First-principles data

Within r2SCAN+rVV10, Ti2AlN(0001) grown on GdNbO4(110) (remark: this method failed a lab check: work of separation) is found to have a W_sep of 1.84 J m-2. Within r2SCAN+rVV10 with HSE06 band edges, the NbN(100)/monolayer PdS2 junction (remark: the sheet didn't stay whole; this method failed a lab check: a barrier's change between two contacts, against spectra) is found to have an electron injection barrier of 0.871 eV and a hole injection barrier of 1.37 eV. Within dielectric-dependent PBE0, GaN covered by a-Hf0.7Al0.3O1.85 (remark: a learned potential made the glass) is found to have a theoretical band-gap energy of the gate insulator of 6.38 eV. Within r2SCAN+rVV10 with HSE06 band edges, a LiBr(100)/Tb2O2Te(101) junction, coincidence cell 2 (remark: 4f levels left out) is found to have a VBO (LiBr relative to Tb2O2Te) of -2.66 eV and a CBO (LiBr relative to Tb2O2Te) of 1.71 eV.